First-principles data

Si: silicon with 1 B and 2 Zn added, and 1 Si removed, in charge state +1, structure 10a521; DFT (r2SCAN); energy referenced to the starting point: -2.64 eV